C14H12Cl6Si2 [P-1] | HSE06+D3 | length of lattice vector a 6.438 Å | b lattice parameter 8.639 Å | lattice parameter c 9.500 Å | ρ_calc 1.610 g/cm3 | avg. NN distance r_NN 1.318 Å | shortest C–neighbor distance in the first coordination shell 1.082 Å
Mo4CrAlN2 [P-6m2] | r2SCAN-L | atomic volume 12.6 Å³ per atom
As4Ba3Cu2Mg2 [P-3m1, trigonal], -1% strain applied along the [11-20] axis | B1WC | calculated min. direct gap 1.274 eV
CoIn3Ni4 [P4/mmm] | PET-OMat-S (machine-learned potential) | formation enthalpy 0.00 eV/atom
Cu9Mn2Sb [P4/mmm, tetragonal], under an applied pressure of 1.5 GPa | OFR2 | calculated band-gap energy 0.00 eV
Au2Lu [P6/mmm, hexagonal] | BEEF-vdW | formation enthalpy -0.64 eV/atom
La2CoCuSi4 [Amm2] | r2SCAN | atomic volume 18.3 Å³ per atom
TiAu2 [I4/mmm], +2.4% shear strain between [100] and [001] | TM | average DOS within approximately ±0.2 eV of the Fermi level 0.503 states/eV per atom | mean carrier speed at the Fermi energy 2.669 10⁵ m/s | spin polarization around the Fermi energy 41.56 % | maximum site-projected spin moment 0.315 Bohr magnetons | strain energy per atom 2.554 meV/atom | shearing stress 2.085 GPa
ordered Ta0.25Nb1.75N [P3m1, trigonal] | MACE-MPA-0 (machine-learned potential) | elastic stiffness constant C44 46.96 GPa | ν_H 0.375 | polycrystalline longitudinal sound velocity 6.077 km s⁻¹ | transverse elastic wave velocity in the polycrystal 2.716 km s⁻¹ | θ_D from the mean sound velocity 382.8 K
Sn2CdO3 [Pmn21], on the lattice of Sn2MgO3 | LDA | hole effective mass m_h* harmonically averaged over directions 0.323 m0
AuO2Pt [P2/m, monoclinic] | PBEsol | atomic volume 14.0 Å³ per atom
MoRu6Co3 [P3m1] | PBEsol+DMFT | max. long-lived d moment (PM state) 0.789 Bohr magnetons | largest instantaneous d-electron local moment 1.763 Bohr magnetons | quasiparticle mass enhancement 1/Z 1.756
O4SiZn2 [I-42d, tetragonal], under an applied pressure of 2.5 GPa | HSE06 | calculated band-gap energy 4.75 eV [expt.: O4SiZn2 (willemite, R-3) at ambient pressure: band gap = 5.4 eV]
OPtTi3 [Pm-3m, cubic] | PBEsol | formation enthalpy -1.58 eV/atom
Cs2NiBi2 [Cmcm] | r2SCAN | calculated min. direct gap 0.395 eV
F4GaH2K3 [C2/m, monoclinic] | PBEsol | formation enthalpy -1.96 eV/atom
CrO2S3Sb2 [I4/mmm, tetragonal], AFM, alternating (001) planes | r2SCAN | average DOS within approximately ±0.4 eV of the Fermi level 0.386 states/eV per atom | maximum site-projected spin moment 3.031 Bohr magnetons
In4Se8Sn [R3m, rhombohedral] | PET-MAD-S 1.6 (machine-learned potential) | atomic volume 27.3 Å³ per atom
AsBa [P63/mmc, hexagonal] | PBEsol+D3 | average DOS within approximately ±0.2 eV of the Fermi level 0.737 states/eV per atom | mean carrier speed at the Fermi energy 3.147 10⁵ m/s
Fe2Ni9Si [P4/mmm, tetragonal] | r2SCAN | net magnetization 0.95 μB/atom
Gd3O7Ru [Cmcm, orthorhombic], -2.25% equibiaxial strain in (010), other strain components zero | PBEsol | maximum site-projected spin moment 6.793 Bohr magnetons | strain energy per atom 19.12 meV/atom | mean in-plane stress (negative in compression) -10.62 GPa
B2CaS6Y [R-3, rhombohedral], under an applied pressure of 0.5 GPa | CHGNet 0.3.0 (machine-learned potential) | atomic volume 22.5 Å³ per atom
ordered Hf1.5Ti0.5CS [P-3m1, trigonal], 5% unlike-species pairs, P-3m1 ordering | PBEsol | average DOS within approximately ±0.4 eV of the Fermi level 0.220 states/eV per atom | energy difference ΔE with respect to the P3m1 ordered configuration 0.377 meV/atom
Zr4Cd [C2/m] | r2SCAN | average nearest-neighbor distance at the 10-coordinate Cd site 3.118 Å